DFT results

Q: What does LDA+U give for CaMnBr4Cl2 (space group C2) (remark: doubtful: it includes the strain energy of another functional's geometry)?
A: The energy of mixing from CaMnCl6 and CaMnBr6 in the C2 structure is -8.854 meV/atom.